Q: What does GGA-PBE give for AlInSb2 (Cm)?
A: The lattice constant a is 6.431 Å, the b lattice parameter is 5.746 Å, the unit-cell parameter c is 6.407 Å, the theoretical density is 6.156 g/cm^3, the mean NN distance is 2.855 Å and the interaxial angle β in the conventional cell is 118.6 degrees.